First-principles data

Formula  Symmetry  System  Method  Result
barium chromium fluoride (BaCrF7)  P2_1/c, monoclinic  -  r2SCAN meta-GGA  bulk modulus K 15 GPa
NaBeSb  P63/mmc  -  HSE06 hybrid DFT  net magnetic moment μ 0.00 Bohr magnetons per atom
Ag2 Ga2 S1 Te3  C2, monoclinic  temperature: 600, bands: hse06, carriers: holes, doping: 19  strained cells' levels (r2SCAN, without spin-orbit coupling)  hole deformation potential 1.9 eV
Ga-Pb-Bi compound GaPbBi  I4mm, tetragonal  -  phonons alone in PBEsol, at 300 K, with spin-orbit coupling  electron-phonon resistivity at 300 K (SOC included) 49.43 μΩ cm; conduction-electron mean free path at 300 K with spin-orbit effects included 2.1 nm
Fe1 La1 O6 Te1  P-31c, trigonal  -  HSE06 hybrid DFT  theoretical band gap 3.79 eV
lithium tin selenide (LiSn4Se5)  I4/m, tetragonal  -  r2SCAN meta-GGA  mean atomic volume 25.5 Å3/atom
AgAlO2  P63/mmc  -  full matrix elements in PBEsol, on HSE06's bands  μ_e from full e–ph matrix elements 120 cm2/V·s
Sc-Zr compound ScZr7  Immm, orthorhombic  -  r2SCAN meta-GGA  electron–phonon coupling constant times mean square phonon energy (r2SCAN, including any spin–orbit correction) 85 meV²; logarithmic average phonon frequency ω_log in r2SCAN, including any spin-orbit correction 14.7 meV
Sc3 Se2 Si1  C2/c, monoclinic  -  r2SCAN meta-GGA  r2SCAN square-wire resistivity ρ (w = 8 nm, T = 300 K, any SOC correction included) 45.2 μΩ cm; Drude relaxation time at 300 K (r2SCAN, with any spin-orbit correction) 17.3 fs; phonon-limited electrical resistivity at 77 K from the Ziman formula 2.22 μΩ cm; Drude plasma energy at the r2SCAN level, with any correction for the spin-orbit interaction 3.76 eV; phonon-limited TCR at 300 K (r2SCAN, including any SOC correction) 0.387 % per K; r2SCAN electrical resistivity anisotropy ratio (max/min, including any SOC correction) 1.24
cobalt rhodium sulfide (CoRhS4)  P2_1/c, monoclinic  -  r2SCAN meta-GGA  mean atomic volume 15.0 Å3/atom
scandium nickel phosphide (ScNiP)  Pnma, orthorhombic  (1 0 0)-oriented surface, spin-unpolarized  r2SCAN meta-GGA  workfunction 2.56 eV
As1 Ba2 Cl1  R-3m, rhombohedral  -  r2SCAN+rVV10  mean atomic volume 35.9 Å3/atom
molybdenum manganese boride (Mo3MnB4)  Pm, monoclinic  -  r2SCAN meta-GGA  mean atomic volume 10.0 Å3/atom
manganese iron cobalt germanide (MnFe2Co4Ge)  I4/mmm, tetragonal  (1 0 0)-oriented surface  r2SCAN meta-GGA  surface energy σ 2.40 J/m²
Ca3 S1 Te2  C2/c, monoclinic  -  HSE06 hybrid DFT  theoretical band gap 2.35 eV
Sb3AsTe6  P21/m  (10-2) surface  r2SCAN+D4  ionization potential (IP) 4.74 eV